| Compound | Symmetry | System | Method | Remark | Result |
|---|---|---|---|---|---|
| 3-hexyne adsorbed on bare monoclinic WO3(001) | - | coverage 0.92 per nm², intact | RPBE-D3//r²SCAN+rVV10 | the gap nearly closes, so it's sensitive to the cell and method | electronic adsorption energy ΔE<sub>ads</sub>, exothermic negative -1.02 eV |
| decomposition of surface-bound PH<sub>3</sub> to surface-bound PH<sub>2</sub> and hydrogen adatom on Ru(0001) | - | - | RPBE//rev-vdW-DF2 | the saddle is mainly another motion than the bond's breaking | forward barrier E<sub>a</sub>,fwd, referenced to the adsorbed reactant 0.10 eV; apparent activation barrier, referenced to the gas-phase reactant -0.96 eV |
| 4H-SiC | - | B<sub>C</sub>-O<sub>i</sub> associate, 4H polytype, charge +2, spin 1/2, on the quasi-cubic site of C, about Cs symmetry, nucleus: Si with 4 C at 1.85 to 1.89 Å, 4.46 Å from the atom with the most spin, mean of 2 alike | PBEsol on HSE06 geometries | the isotropic part lacks core polarization | isotropic hyperfine interaction with the ²⁹Si nucleus -5.84 MHz; anisotropic ²⁹Si hyperfine constant b (A∥ = a + 2b) -2.11 MHz |
| HCHO on the mixed cobalt/silicon-terminated CoSi<sub>2</sub> (110) surface | - | - | optB88-vdW//rev-vdW-DF2 | the same calculation in rev-vdW-DF2 missed its lab check on binding energies | harmonic-oscillator adsorption free energy at 10 Pa, 200 °C -0.71 eV; harmonic-oscillator adsorption free energy at 10 Pa, 300 °C -0.45 eV; harmonic-oscillator adsorption free energy at 10 Pa, 400 °C -0.20 eV |
| monoclinic HfO<sub>2</sub> | P2<sub>1</sub>/c | Al<sub>Hf</sub>-N<sub>O</sub> associate, charge +3, at a 3-fold site of O, C1 symmetry, local vibrational mode: the 2nd highest of 2, an asymmetric O-N-O stretch | r2SCAN | its lab check passed, but had no case like this | harmonic ¹⁴N → ¹⁵N isotope shift for the defect N atom -20.1 cm-1; Δω<sub>harm</sub> (¹⁶O → ¹⁸O at an O site 1.37 Å from the defect N) -13.9 cm-1 |
| ZrSi<sub>2</sub> | Cmcm | r2SCAN structure, axes c < a < b | PBEsol + Boltzmann transport with a constant mean free path | the same calculation in r2SCAN missed its lab check; so anisotropic that a polycrystal's value can lie far from the mean | apparent carrier density 1/(e·abs(⟨R<sub>H</sub>⟩)) at 295 K 0.450 ×10²² cm⁻³; ratio of Hall mobility to mean free path (in nm) at 295 K 5.93 cm²/Vs |
| freestanding rutile-type GeO<sub>2</sub> (P42/mnm) nanosheet with (101) faces and a thickness of 7 cation layers | - | bare | PBEsol on r²SCAN+rVV10 geometries | not checked against measurements | E<sub>surf</sub> (mean of both faces) 1.61 J m⁻²; relative energy with respect to the bulk rutile phase (P42/mnm) 332.1 meV per cation; magnitude of the vacuum-level offset between the two faces 0.00 eV |
| the reaction SiH2Cl* → SiH2* + Cl* on Si-terminated Mo5Si3(110) | - | - | rev-vdW-DF2 | not checked against measurements | reaction energy relative to isolated adsorbed species, without coadsorbate interactions -0.13 eV |
| the gas-phase reaction HN(CH3)2 + cyclo[CH2SiH2CH2SiH2] → CH3N(CH3)SiH2CH2SiH2CH3 | - | second reactant: a molecular model of a carbosilane ring of two Si; surface modeled: a low-k organosilicate | PW6B95-D3(BJ)//ωB97X-D3(BJ) | not checked against measurements | enthalpy change of the reaction at 298 K -129.6 kJ/mol |
| (102) symmetric tilt boundary with tilt axis [010] in C11b WSi<sub>2</sub> | - | - | r²SCAN + Landauer transport | this method missed its lab check on pure metals' clean boundaries; a lower structure may exist; sensitive to the cell, as the crystal has few channels; may not be converged | resistance–area product (RA) 9.64 fΩ m²; mean probability of electron backscattering at the interface 59.9 %; G/A (Landauer) 0.06216 ×10¹⁵ S/m² |
| wurtzite CdSe | P63mc | Ag on Cd's site | HSE06 | a further charge may be stable | highest stable charge state 0.00 e; minimum stable charge state -1 e |
| layered hexagonal (held flat) Al0.75Sc0.25N with B on 8.33% of the cation sites | - | clamped to the wurtzite phase's (0001) plane at 0% biaxial strain, one quasi-random Al32Sc12B4N48 cell | LDA | not checked against measurements | energy relative to the wurtzite film 169.6 meV per formula unit |
| wurtzite GaN | P63mc | interstitial Cu, charge +1, no free-carrier scattering, averaged over directions | r²SCAN + T-matrix and Boltzmann transport | this method missed its lab check on dopants that give free carriers; the defect's scattering is probably a little low | defect concentration giving Δκ<sub>L</sub>/κ<sub>L</sub>,0 = −10% at 300 K 4.8e+18 per cm³; defect concentration giving Δκ<sub>L</sub>/κ<sub>L</sub>,0 = −50% at 300 K 7.5e+19 per cm³ |
| the first intermediate in the aqueous cleavage of the Si-O bond of SiF3-OB(OH)3⁻ (a cluster model of borosilicate glass) by water | - | 3 further explicit waters, in pure water, associative path; at this point: adduct | B3LYP-D4/C-PCM | - | r(Si–O_leaving) 1.599 Å |
| cobalt interstitial in amorphous Si<sub>3</sub>N<sub>4</sub> | - | charge 0, mean over cells | r2SCAN | a learned potential made the glass; the guest binds to a flaw of the glass in some cells | Bader net charge q<sub>B</sub> of Co at the initial site of the migration path 0.48 e; total magnetic moment in the initial state of migration 2 μ_B; nearest-neighbour distance of Co in the initial state of migration 1.96 Å; elastic strain energy of the glass network at the start of migration 2.81 eV |
| wurtzite-type Al<sub>0.67</sub>Sc<sub>0.33</sub>N substituted with beryllium on 18.8% of the cation sites and compensating nitrogen vacancies on 6.25% of the nitrogen sites | - | stress-free, one quasi-random Al23Sc16Be9N45 cell, single domain | r2SCAN | not checked against measurements | e33 piezoelectric coefficient 2.66 C/m²; e31 piezoelectric coefficient -0.60 C/m²; e15 piezoelectric coefficient -0.08 C/m²; piezoelectric stress constant e<sub>31</sub>,f of a clamped thin film -2.38 C/m² |
| amorphous form of InGaZnO<sub>4</sub> | - | O atom (bonded to 3 Ga; 3.59 Å from the defect) at interstitial H (charge +1; as a hydroxyl; nearest metals Zn at 2.2 Å, In at 2.6 Å, Ga at 2.7 Å, In at 2.8 Å and Ga at 2.9 Å) | HSE06 on r²SCAN geometries | such values missed their lab check; a learned potential made the glass | ¹⁷O quadrupolar coupling constant C_Q 6.10 MHz |
| Ta | Im-3m | freestanding 1.16-nm-thick (100)-oriented thin film, 7 atomic layers | RPBE on rescaled r²SCAN geometries | not checked against measurements | energy per atom relative to the bulk crystal at 0 K 0.469 eV atom⁻¹; (E − E<sub>bulk</sub>)/A at 0 K (A the nominal surface area) 2.36 J m⁻² |
| T-phase (P42/nmc) ZrO<sub>2</sub> (100) film with 8 layers of metal ions and vacuum on both sides | - | indexed on a 3.6 × 3.6 × 5.2 Å cell, with 1 × (O replaced by NH) on each face per 37 Å² cell | one-shot HSE06 on r²SCAN+rVV10 orbitals and geometries | not checked against measurements; it may have no barrier to the lower form; rough, as the bare film leaves this phase; only metastable | reaction energy relative to the bare film per O replaced by NH, with NH<sub>3</sub> consumed and H<sub>2</sub>O released (negative if favorable) 1.647 eV |
| gas-phase dissociative ionization e⁻ + SnMe2(vinyl) → SnMe2 + C2H3⁺ + 2 e⁻ | - | - | CCSD(T)//ωB97X-D3(BJ) | not checked against measurements | minimum energy thermochemically required for the reaction at 0 K 10.64 eV |
| P21/c HfO<sub>2</sub> with 6.25% of the cations replaced by Eu, charge-balanced by O vacancies at 1.56% site concentration | - | stress-free, one quasi-random Hf30Eu2O63 cell | HSE06 | - | mean static dielectric constant at fixed strain 17.0; lowest principal static κ at fixed strain 14.6; middle principal static relative permittivity at fixed strain 17.4; largest principal low-frequency dielectric constant, clamped (fixed strain) 18.9 |
| loss of one H atom from adsorbed CH3CCHN(CH3)CH3 to the Al/Ni-terminated NiAl(110) surface, leaving CH3CCN(CH3)CH3* and H* | - | - | optB88-vdW//rev-vdW-DF2 | the same calculation in rev-vdW-DF2 missed its lab check | forward barrier E<sub>a</sub>,fwd, referenced to the adsorbed reactant 0.78 eV |
| amorphous GaZnO_x (Ga/Zn = 2/1) | - | Zn atom (neighbours O at 1.92, 1.93, 1.95 and 2.23 Å; nearest metal Ga at 2.93 Å; 3.97 Å from the defect) at an O vacancy (charge +1; the missing O was bonded to 3 Ga; nearest metals Ga at 1.5 Å, Ga at 2.0 Å, Ga at 2.9 Å, Zn at 3.4 Å and Ga at 3.5 Å) | r2SCAN | not checked against measurements; a learned potential made the glass; the isotropic part lacks core polarization; this form is never the stable one in HSE06 | isotropic part of the ⁶⁷Zn hyperfine interaction 8.2 MHz; ⁶⁷Zn hyperfine principal value (smallest in magnitude) 7.6 MHz; intermediate-magnitude principal value of the ⁶⁷Zn hyperfine tensor 8.1 MHz; largest-magnitude principal component of the zinc-67 hyperfine interaction 9.1 MHz |
| gaseous ZrI4 | - | name: zirconium tetraiodide | ωB97X-D3(BJ) | - | Hirshfeld partial charge on zirconium 0.34 e; Hirshfeld charge per I atom -0.09 e |
| gaseous Ni(MeCp)2 | - | - | PBE0-D3(BJ) | - | E<sub>BS</sub>(M<sub>S</sub> = 0) − E(S = 1) 38.9 kJ/mol |
| gaseous GeMeBr2⁺ | - | singlet, cation of: dibromo(methyl)germanium | ωB97X-D3(BJ) | - | interatomic distance d(Ge-C) 1.909 Å; central atom–ligand distance d(Ge–Br) 2.197 Å; Br–Ge–Br angle 116 °; Br-Ge-C bond angle 122 ° |
| cyclo[C(CC)CHCH(O)CHCHCH] surface species on molybdenum (111) | - | - | rev-vdW-DF2 | - | minimum adsorbate–surface C–Mo distance 2.10 Å; minimum adsorbate–surface O–Mo distance 1.93 Å; longest intra-adsorbate C-C bond length 1.52 Å; length of the C–O bond in the adsorbed state 1.42 Å |
| Al | Fm-3m | Mn<sub>Al</sub> defect | r2SCAN | - | Ω<sub>rel</sub> (supercell size: 216 sites) -4.4 Å3; nearest defect atom–Al distance 2.78 Å; on-site magnetic moment of the Mn point defect, component along the net moment of the supercell 3.23 μ_B |
| gaseous Ru(tmm)(CO)2 | - | tmm: trimethylenemethane | ωB97X-D3(BJ) | - | dipole moment μ 1.52 D |
| aqueous Y(OH)<sub>2</sub>(H<sub>2</sub>O)-OY(OH)<sub>2</sub>(H<sub>2</sub>O) + H<sub>3</sub>PO<sub>4</sub> reaction (Y–O cleavage, Y<sub>2</sub>O<sub>3</sub> cluster model) | - | 3 further explicit waters, etchant at 1 mol/L, a path on which the metal first binds the new group | ωB97M-V/C-PCM//B3LYP-D4 | this method missed its lab check; includes the metal's uptake of water; the metal may hold too few waters; forms with a further bridge, which can be much lower, were left out | Gibbs energy change ΔG for forming the prereaction complex from the separated reactants at 25 °C -116.3 kJ/mol; ΔG of the first intermediate (bond unbroken, new non-aqua ligand on the metal) vs. separated reactants at 25 °C -164.5 kJ/mol; Gibbs free energy of the second intermediate (bond intact, new non-water ligand on the metal) relative to the separated reactants at 25 °C -163.5 kJ/mol; G<sub>rel</sub> of the 3rd TS (Y-O bond-forming step, T = 25 °C, zero at separated reactants) -142.1 kJ/mol; G(INT3) − G(separated reactants) at 25 °C with the bond intact and a new non-water group bound to the metal -152.8 kJ/mol; ΔG(TS4) vs. separated reactants (H transfer, 25 °C) -139.4 kJ/mol |
| a-Al<sub>2</sub>O<sub>3</sub> with a surface OH coverage of 7.2 per nm² | - | reaction PH3 → PH2* + H*, 1.11 nm² cell | r²SCAN+rVV10 | one patch of a glass that a learned potential made; the slab has a lower form | P–O separation at the saddle point for the bond that forms 1.97 Å; H–Al separation at the saddle point for the bond that forms 1.79 Å; d<sub>TS</sub>(P–H) of the bond cleaved in the reaction 1.70 Å; TS imaginary frequency (lower bound) 413 cm-1 |
| amorphous SiO2 with 4.1 OH per nm² | - | reaction O-H* + Hf(NMe2)4 → O-Hf(NMe2)3* + HNMe2 (Hf(NMe2)4 = tetrakis(dimethylamido)hafnium) at a full inhibitor layer of butyl(dimethylamino)dimethylsilane (bound by SiMe2(nBu)(NMe2) + H* → SiC6H15* + C2H7N; 2.1 per nm²), 1.45 nm² cell, gas at 10 Pa | transition-state theory on ωB97M-V//r²SCAN+rVV10 | not checked against measurements; one patch of a glass that a learned potential made; the slab has a lower form; with estimated vibrations | Arrhenius-form activation energy for release of the gaseous product from the surface at 250 °C 0.56 eV; log10 k<sub>des</sub> (k<sub>des</sub> in s⁻¹) for the gaseous product at 250 °C 11.4 |